Computed values

hydroxylated α-Al$_2$O$_3$ (0001) facet with bridge-bonded OH at a surface concentration of 15.3/nm², C atom (bonded to 2 H, N and C) of intact adsorbed AlH3(NEtMe2), 0.73 nm⁻² coverage / r2SCAN ΔSCF on r2SCAN+rVV10 geometries (remark: not checked against measurements) / core-level C 1s binding-energy shift (relative to C bonded to 2 H, N and C in gaseous AlH3(NEtMe2)) -1.18 eV / initial-state part of the C 1s shift (relative to C bonded to 2 H, N and C in gaseous AlH3(NEtMe2)) -0.51 eV / final-state (screening) part of the C 1s shift (relative to C bonded to 2 H, N and C in gaseous AlH3(NEtMe2)) -0.67 eV
bare Ge(100) p(2×2) surface with tilted dimers, C atom (in C2H6In; bonded to 3 H and In; one of 2 alike) of the adsorbed product of the step InMe3 → InMe2* + Me*, 0.78 nm⁻² coverage / r2SCAN ΔSCF on r2SCAN+rVV10 geometries (remark: not checked against measurements; the product may have lower forms) / core-level C 1s binding-energy shift (relative to C bonded to 3 H and In in gaseous InMe3) -1.45 eV / initial-state part of the C 1s shift (relative to C bonded to 3 H and In in gaseous InMe3) 0.50 eV / final-state (screening) part of the C 1s shift (relative to C bonded to 3 H and In in gaseous InMe3) -1.95 eV